{"formula": "Q³ α-cristobalite SiO₂(101) surface (4.9 SiOH nm⁻²)", "case": "band of the O-H stretch of hydrogen-bonded OH bonded to Si (the lower in wavenumber of 2 such; one mode per cell) at the reacting site after the step O-MoCl4* + H2O → O-MoCl3(OH)* + HCl (earlier: MoCl5 binds at O-H and loses Cl as HCl), 1.6 nm² cell", "xc": "rev-vdW-DF2", "remark": "such values missed their lab check in r2SCAN+rVV10; the product may have lower forms", "harm. freq. [cm^-1]": 3433}